Computed values

ωB97X-D3(BJ) predicts that gaseous Si(SH)4 (name: tetrakis(sulfanyl)silane) has a zero-point energy of 1.111 eV.